{"formula": "bare Ru(0001)", "case": "surface Ru atom (bonded to 9 Ru, and to 2 C and Ru of the adsorbate; 0.1 Å above the adsorbate-free surface's top heavy atom) beside intact adsorbed (benzene)(1,3-cyclohexadiene)ruthenium, coverage 0.99 per nm²", "xc": "r2SCAN on r2SCAN+rVV10 geometries", "remark": "partly dissociated, with a bond stretched by over 18%", "Bader charge of Ru (ground state) [e]": 0.08, "Bader charge of Ru (with the core hole, counting its charge) [e]": -0.21}
{"formula": "clean RuAl(110)", "case": "surface Ru atom (bonded to 6 Al and 4 Ru, and to O of the adsorbate; level with the adsorbate-free surface's top heavy atom) beside intact adsorbed phenol, coverage 1.00 per nm²", "xc": "r2SCAN on r2SCAN+rVV10 geometries", "Bader charge of Ru (ground state) [e]": -1.57, "Bader charge of Ru (with the core hole, counting its charge) [e]": -1.43}